{"formula": "intermetallic La4ZrZn5", "sg": "P4/mmm, #123", "xc": "r²SCAN", "total magnetic moment per atom [μB per atom]": 0.00}